DFT results

| Compound | Symmetry | Case | Functional | Conduction band minimum below the vacuum level [eV] | experiment |
|---|---|---|---|---|---|
| (001) Sr₆Mg₇H₂₆ surface | C2/m | top layer Sr, then 2 H, from the bulk band edges | r²SCAN | 1.26 | - |
| (210) cubic perovskite barium tin oxide surface | - | top layer a half layer of BaO, then SnO₂, from the bulk band edges | r²SCAN | 3.61 | BaSnO3 (Pm-3m): electron affinity = 3.91 eV |
| Ti2FeNiSb2 | R3m | (10-11) surface, ending in Ti over Sb and Fe, from the bulk band edges | HSE06 | 2.57 | - |
| (10-116) Cd₄Te₃Se surface | R3m | top layer Cd₄Te₃Se, then Cd₄Te₃Se, from the bulk band edges | HSE06 | 4.52 | - |
| (10-1) La₂ScAlS₆ surface | P2₁/c | top layer S, then S and S, from the bulk band edges | r²SCAN | 3.74 | - |
| calcium selenite (CaSeO₃) | P2₁/c | (100) surface, top layer O, then Se, from the bulk band edges | HSE06 | 0.93 | - |
| (10-10) CsK₂Sc(PO₄)₂ surface | P-3m1 | top layer K (out of KPO), then O, PO (out of KPO) and 2 O, from the bulk band edges | HSE06 | -0.33 | - |
| (11-20) Mg₃IrO₆ surface | R-3 | top layer O, then 2 Mg, from the bulk band edges | r²SCAN | 5.10 | - |
| (01-12) Sr₄PdO₆ surface | R-3c | top layer a half layer of Sr, then O, from the bulk band edges | HSE06 | -0.35 | - |
| 2-MnP4 | P-1 | (010) surface, ending in P over P and Mn, from the bulk band edges | HSE06 | 4.66 | - |
| (001) alpha-copper(II) orthovanadate surface | P-1 | top layer O, then O and Cu, from the bulk band edges | HSE06 | 4.43 | - |
| Tl2HgSnSe4 | I-42m | (100) surface, ending in 2 Se over Tl2HgSn, from the bulk band edges | r2SCAN+rVV10 | 4.53 | - |
| (001) Tl₄Nb₂S₁₁ surface | P-1 | top layer Tl, then S, from the bulk band edges | r2SCAN+rVV10 | 3.86 | - |
| (01-12) MnSn(BO₃)₂ surface | R-3 | top layer a half layer of O, then a half layer of B₂O₂, a half layer of O and MnSn, from the bulk band edges | r2SCAN+U | 3.98 | - |
| (10-10) La₆Ti₃S₁₄ surface | P3 | top layer S, then S, La, TiS and LaS, from the bulk band edges | HSE06 | 3.63 | - |
| (11-20) Ni₂InSbO₆ surface | R3 | top layer O, then O and O, from the bulk band edges | HSE06 | 5.48 | - |